We ran HSE on a Ge dangling bond (backed by two Ge and one O) near the interface of Al2O3 on Ge(001) (0.3 Å into the Ge from interface 2, the lower (001) face of Ge against Al2O3, total charge +1, reaction: among the atoms of Ge-H + H in a bond of the channel, a step that breaks Ge-H, Ge-H, Ge-H and O-Al and forms Ge-H, Ge-Ge and O-H) (remark: one path at one site in one model; not checked against measurements) and found that its initial-state energy EIS referenced to an isolated neutral DB, H2(g) and a hole at the germanium valence band edge is 0.65 eV and its EFS relative to isolated DB⁰ + H2(g) + h⁺ at the Ge VBM is -1.57 eV.

When a Ge dangling bond (backed by two Ge and one O) near the interface of SiO2 on Ge(001) (0.6 Å into the Ge from interface 1, total charge +1, reaction: Ge-H + H on an anion → bare Ge + H2) is calculated with HISS (remark: one path at one site in one model; not checked against measurements), the initial-state energy EIS referenced to an isolated neutral DB, H2(g) and a hole at the germanium valence band edge is -1.34 eV.

We ran HISS on a Ge dangling bond (backed by three Ge) near the interface of HfO2 on Ge(001) (0.7 Å into the Ge from interface 2, the lower (001) face of Ge against HfO2, total charge +1, reaction: Ge-H + H on an anion → bare Ge + H2) (remark: one path at one site in one model; the H2 is bound to the site; not checked against measurements) and found that its initial-state energy EIS referenced to an isolated neutral DB, H2(g) and a hole at the germanium valence band edge is -2.61 eV.

We ran HISS on a Ge dangling bond (backed by two Ge and one O) near the interface of GeO2 on Ge(001) (0.9 Å into the Ge from interface 1, total charge +1, reaction: Ge-H + H on an anion → bare Ge + H2) (remark: one path at one site in one model; the reactants have a lower arrangement; not checked against measurements) and found that its initial-state energy EIS referenced to an isolated neutral DB, H2(g) and a hole at the germanium valence band edge is -0.78 eV.